Computed values

ωB97M-V/SMD//B3LYP-D4 with 12 explicit outer waters predicts that [CeF(OH)(H2O)6]²⁺ in aqueous solution (square antiprism, S = 0) has a total IAO charge of the explicit outer hydration shell of 0.63 e.

r2SCAN with semicore states predicts that an O atom (bonded to 1 Ga and 3 Zn at 1.95 to 2.12 Å) in low-density amorphous structure of InGaZnO4 at 5.24 grams per cubic centimetre (pristine structure from quench run 8) (remark: such values missed their lab check; a learned potential made the glass) has a ¹⁷O C_Q of -2.63 MHz.

GGA-PBEsol gives a pseudomorphic Pd overlayer on clean TiN(100) (remark: the same calculation in r2SCAN+rVV10 missed its lab check on wetting) a formation energy per atom of monolayer 1 relative to the unstrained bulk metal (negative = wetting) of 0.75 eV, a differential formation energy per atom of monolayer 2 (reference: unstrained bulk metal) of -0.10 eV, a differential formation energy per atom of monolayer 3 (reference: unstrained bulk metal) of 0.14 eV, a change in surface energy on adding the first monolayer, relative to the bulk metal of 1.35 J m-2 and a −E_ads per atom for the first monolayer, relative to free atoms (positive = bound) of 3.69 eV.

r²SCAN gives AlPtZr [P-62c, no. 190] (cell and coordinates from the r²SCAN meta-GGA) a ρ₀λ product along a (constant mean free path approximation) of 44.7 ×10⁻¹⁶ Ω m², a ρ₀λ product along c (constant mean free path approximation) of 12.2 ×10⁻¹⁶ Ω m² and a resistivity-mean free path product ρλ in the constant-λ approximation (from the orientationally averaged conductivity) of 23.7 ×10⁻¹⁶ Ω m².

rev-vdW-DF2//r2SCAN+rVV10 predicts that HNMe2 adsorbed on fluorinated anatase TiO2(101), with 5.2 terminal F and 5.2 bridging F per nm² (adsorbed as the whole molecule, 0.86 per square nanometre) (remark: not checked against measurements) has an adsorption energy (negative if bound) of -0.76 eV.

rev-vdW-DF2//r2SCAN+rVV10 gives the etch step (*Si)2(*SiI)SiI + I2(g) → (*Si)(*SiI)SiI2 + *SiI (I2 breaking the Si-Si back bond) on Si(100)-(2×1), with one I on each dimer atom (1.18 nm² cell) (remark: r2SCAN+rVV10 missed its lab check on barriers; a higher saddle may lie on the way; a lower path may exist; includes the strain of a crowded layer) an E_act (adsorbed reactants → TS) of 2.49 eV, a relative TS energy (separated reactants = 0) of 2.14 eV and an E_a,rev (from an intermediate) of 0.47 eV.

RPA@PBEsol//r2SCAN+rVV10 predicts that the reaction HF(g) → HF(surface, split or whole) on HF-modified hydroxylated α-quartz SiO2(0001), starting from 9.7 geminal silanols per nm² and adsorbing 2.8 HF per nm² (surface unit cell of 1.44 nm²) (remark: not checked against measurements) has an integral reaction energy at this coverage, averaged from zero coverage of -0.65 eV.

transition-state theory with Eckart tunneling on r2SCAN-D4//ωB97X-D3(BJ) gives the gas-phase ligand exchange Ga(CH3)3 + SiH(CH3)3 → GaH(CH3)2 + Si(CH3)4 (remark: not checked against measurements) a decadic logarithm of the reaction rate constant in cm³ per molecule per second at 100 °C in the high-pressure limit of -30.5, a decadic logarithm of the reaction rate constant in cm³ per molecule per second at 200 °C in the high-pressure limit of -27.3, a decadic logarithm of the reaction rate constant in cm³ per molecule per second at 300 °C in the high-pressure limit of -25.2 and a decadic logarithm of the reaction rate constant in cm³ per molecule per second at 400 °C in the high-pressure limit of -23.7.

r²SCAN predicts that polar orthorhombic (Pca21) ZrO2 with Sc on 6.25% of the cation sites and compensating vacancies on 1.56% of the O sites (ε = +1% (biaxial), (001) film, Zr30Sc2O63 SQS supercell, uniform P reversal along the tetragonal-mediated path) (remark: not checked against measurements) has a barrier height for polarization switching of 32.6 meV per formula unit, an energy of the switched state relative to the initial state, with the dopant sites unchanged of 4.7 meV per formula unit and a half the switched polarization along c of 44.1 μC cm⁻².

r2SCAN+rVV10 gives pyrrole adsorbed on bare Ge(100), with buckled dimers (p(2×2)) (coverage 0.78 per nm², intact) a deformation energy of the surface of 0.15 eV, an adsorbate distortion energy of 0.14 eV, an interaction energy of the deformed adsorbate and surface of -1.37 eV and a nonlocal dispersion contribution to the adsorption energy of -0.33 eV.

r2SCAN+rVV10 gives HCl adsorbed on GaN(0001), with H on three in four of the top Ga atoms (adsorbed as the whole molecule, 0.95 per square nanometre) (remark: the slab has an unscreened polarization field; at best metastable, as a reacted form is lower in r2SCAN+rVV10) a sum of the net atomic Bader charges over the adsorbate of -0.03 e and a change in vacuum level on adsorption of 0.45 eV.

r²SCAN gives B-substituted wurtzite Ga0.75Sc0.25N (2.08% cation-site substitution) (0 GPa, Ga35Sc12BN48 quasirandom supercell, single configuration) (remark: not checked against measurements) a lattice parameter a of 3.262 Å and a cell length c of 5.178 Å.

r2SCAN on HSE06 geometries gives the F(i)-Vac(Si) associate in 4H-CSi (4H polytype, charge -2, spin 1/2, on the quasi-cubic site of Si, about Cs symmetry, nucleus: C with 4 Si at 1.87 to 1.90 Å, 2.94 Å from the atom with the most spin, mean of 2 alike) a spin-up minus spin-down electron count in the atom's Voronoi cell of 0.011 electrons.

LAK on r2SCAN geometries predicts that a Zn atom (bonded to 4 O; 3.97 Å from the defect) (the higher in coupling of 2 such) at an O vacancy holding one H (charge -1; as H on metal; the missing O was bonded to 2 Ga and 1 Zn; nearest metals Ga at 1.6 Å, Ga at 1.7 Å, Zn at 2.1 Å, Zn at 2.6 Å and Zn at 3.5 Å) in amorphous oxide of Ga and Zn in the atomic ratio 1:2 (remark: such values missed their lab check; a learned potential made the glass; metals trap two of the electrons, and in HSE06 such forms are almost never as stable as charge +1) has a C_Q(⁶⁷Zn) of 30.8 MHz.

RPBE gives the clean Ti-terminated TiN(111) surface with an adsorbed Pd_2 cluster (lowest total energy among the structures sampled, no cluster-surface reaction) (remark: the same calculation in r2SCAN+rVV10 missed its lab check; the slab's magnetism may be an artefact; this method wrongly makes the bulk metal magnetic) an energy per atom relative to the bulk metal of -0.95 eV.

LAK predicts that Ga13Nb5 [Cmmm, no. 65] (r2SCAN-relaxed structure, c < a < b) has a ballistic conductance per unit area across the (111) plane of 0.293 ×10¹⁵ S/m².